LaNdO$_{3}$ in P3m1, trigonal | LDA | lattice constant a: 3.805 Å | lattice constant c: 5.923 Å | density: 7.406 g/cm³ | mean distance to the nearest neighbour: 2.346 Å | shortest distance between two atoms: 2.265 Å
ordered Hf$_{0.5}$Zr$_{0.5}$S$_{2}$ in P$\bar{3}$m1, trigonal | PBE+D3(BJ) | lattice constant a: 3.615 Å | lattice constant c: 22.95 Å